Simulation summary

When orthorhombic Ti3RuRh2SiP2 (Amm2) is calculated with r2SCAN+rVV10, the shear modulus G is 102 GPa and the Young modulus is 265 GPa.

We ran r2SCAN+U on monoclinic ordered Cd0.5Zn1.5Ni2PdPtO8 (C2) and found that its shear modulus G is 55 GPa and its Young modulus is 151 GPa.